DFT results

crystal, case, theory, remark, N-Zr-N angle [degrees]
gaseous ZrCp(NMe2)2⁻, "singlet, anion of: (cyclopentadienyl)bis(dimethylamido)zirconium", ωB97X-D3(BJ), a ground state's spin is unsure; more diffuse functions might bind the anion more; the ion is at best metastable, 116